Simulation summary

According to OFR2, tetragonal Cu₅InTe (copper indium telluride) in P4/mmm, No. 123 (in the Ni₅InTe lattice) has a N(E) within ~0.2 eV of EF of 0.263 states/eV per atom.

According to optB88-vdW, orthorhombic Ca₂Rh₂Hg intermetallic in Immm, No. 71 has a N(E) within ~0.2 eV of EF of 0.671 states/eV per atom.

At the HSE12s level, tetragonal Ni₂PdIn intermetallic in P4/mmm, No. 123 shows a N(E) within ~0.2 eV of EF of 0.321 states/eV per atom, a spin polarisation of the electronic states near the Fermi level of -2.55 % and a largest atomic spin magnetic moment of 0.990 μ_B.

According to HSE12s, tetragonal NbAu₂Zn₃ intermetallic in P4/mmm, No. 123 has a N(E) within ~0.2 eV of EF of 0.334 states/eV per atom.

According to mBEEF, rhombohedral LaHfP₂ (lanthanum hafnium phosphide) in R3̄m, No. 166 (in the SrHfP₂ lattice) has a N(E) within ~0.2 eV of EF of 0.382 states/eV per atom and a Fermi velocity averaged over the Fermi surface of 6.314 10⁵ m/s.

At the DFT-LDA level, MgTiAgIn in P4mm shows a N(E) within ~0.2 eV of EF of 0.719 states/eV per atom and a Fermi velocity averaged over the Fermi surface of 3.420 10⁵ m/s.

At the SCAN+rVV10 level, V3W5 in P4/mmm (on the lattice of Ta3W5) shows a N(E) within ~0.2 eV of EF of 0.583 states/eV per atom.

At the optB88-vdW level, hexagonal InCu intermetallic in P6₃/mmc, No. 194 shows a N(E) within ~0.2 eV of EF of 0.443 states/eV per atom and a Fermi velocity averaged over the Fermi surface of 10.47 10⁵ m/s.

According to r2SCAN meta-GGA, tetragonal Ta₃In intermetallic in P4/mmm, No. 123 (+2.4% uniaxial deformation along [001]) has a N(E) within ~0.2 eV of EF of 0.517 states/eV per atom, a Fermi velocity averaged over the Fermi surface of 4.080 10⁵ m/s, a direction-averaged Drude plasma frequency of 3.957 eV, an unscreened plasma energy in the basal plane of 4.472 eV, a c-axis unscreened plasma energy of 2.642 eV and a product of resistivity and electron mean free path, averaged over directions of 16.30 10⁻¹⁶ Ω m².

At the r²SCAN+rVV10 level, monoclinic MoS₄Te in P2/m, No. 10 (biaxially strained by +1% in the (100) plane) shows a N(E) within ~0.2 eV of EF of 0.174 states/eV per atom, a spin polarisation of the electronic states near the Fermi level of 99.81 %, a largest atomic spin magnetic moment of 1.759 μ_B, a strain energy of 2.297 meV atom⁻¹ and an average in-plane stress (tensile positive) of 1.615 GPa.

At the HSE06 hybrid DFT level, CaMgAgAuCd in C2221 shows a N(E) within ~0.2 eV of EF of 0.414 states/eV per atom.

At the WC level, cubic MgScIrNi intermetallic in F4̄3m, No. 216 shows a N(E) within ~0.2 eV of EF of 0.377 states/eV per atom and a Fermi velocity averaged over the Fermi surface of 4.190 10⁵ m/s.

At the LAK level, RhPt2Zn4 in I4/mmm (remark: doubtful) shows a N(E) within ~0.2 eV of EF of 0.297 states/eV per atom.

According to r2SCAN meta-GGA, tetragonal Hf₂ZrPt intermetallic in P4/mmm, No. 123 has a N(E) within ~0.2 eV of EF of 0.814 states/eV per atom, a Fermi velocity averaged over the Fermi surface of 3.593 10⁵ m/s, a direction-averaged Drude plasma frequency of 4.188 eV, an unscreened plasma energy in the basal plane of 4.441 eV, a c-axis unscreened plasma energy of 3.628 eV and a product of resistivity and electron mean free path, averaged over directions of 12.20 10⁻¹⁶ Ω m².

At the HSE06 hybrid DFT level, beta-Nb2N in P-31m shows a N(E) within ~0.2 eV of EF of 0.299 states/eV per atom.

At the r²SCAN+SOC level, TiWPtAl3 in Amm2 shows a N(E) within ~0.2 eV of EF of 0.338 states/eV per atom.